Computed values

Compound & Symmetry & Functional & Calculated bandgap energy [eV] \\
\hline
VMo$_3$ & No. 123 & HSE12 & 0.0 \\